Computed values

crystal & space group & case & method & remark & conductivity ratio σ/σ$_{bulk}$ assuming equal, constant relaxation times \\
\hline
Ag & Fm-3m & free-standing 1.31 nm diameter [111] nanowire, 55 atoms per repeat, 300 K, current along the wire & RPBE on rescaled r2SCAN geometries & not checked against measurements & 0.294 \\
cubic Al$_{3}$Sc (scandium trialuminide) & Pm$\bar{3}$m & freestanding 0.47-nm-thick (111)-oriented thin film, number of atomic layers: 2, T: 300 K, transport axis: [1$\bar{2}$1] & r2SCAN meta-GGA & not checked against measurements & 0.671 \\